{"formula": "I-covered Si(111) at 1.3 I atoms/nm², starting from the clean (2×2) reconstruction with adatoms and rest atoms", "case": "removal of one surface atom as SiI2(g), 1.53 nm² slab cell", "xc": "HSE06//r2SCAN+rVV10", "remark": "not checked against measurements; a rebuilt layer, which a real surface needn't reach; an upper bound", "removal energy (at the easiest site found, with any ligands taken from the surface) [eV]": 4.49}
{"formula": "initially clean (101̄0) surface of GaN after 1.0 N per nm² have each been replaced by 3 F", "case": "removal of one surface atom as GaF3(g), 0.99 nm² slab cell", "xc": "HSE06//r2SCAN+rVV10", "remark": "not checked against measurements; an upper bound", "removal energy (at the easiest site found, with any ligands taken from the surface) [eV]": 5.98}